First-principles data

formula & symmetry & system & functional & surface energy [J/m2] \\
\hline
AuIn2 & P21/m & (100) surface, ending in In over In, Au, Au, In, In, In, In and Au & r2SCAN meta-GGA & 0.44 \\
CoGa$_{4}$ (100) & Im$\bar{3}$m & terminated by a half layer of Co, with 4 Ga beneath & r2SCAN meta-GGA & 1.05 \\
NpPt (110) & Cmcm & Np-terminated, with Pt beneath & r2SCAN meta-GGA & 1.34 \\
columbite-type SnO$_{2}$ (010) & - & terminated by 2 O, with Sn beneath & r2SCAN meta-GGA & 1.64 \\